DFT results

Calculations on near-interface oxygen vacancy in a-Al$_{2}$O$_{3}$/a-InGaZn$_{4}$O$_{7}$ (site with 2 In and 2 Zn neighbors in amorphous InGaZn$_{4}$O$_{7}$, 1.4 Å away from interface 2) with TASK (remark: one site in one model; a metastable level in HSE06; the glass itself may hold the carrier; not converged with the cell's size; a lower structure may be missing; the same calculation in HSE06 missed its lab check) yield a thermodynamic transition level ε(+2/+1) relative to the valence band maximum of amorphous InGaZn$_{4}$O$_{7}$ of 1.59 eV.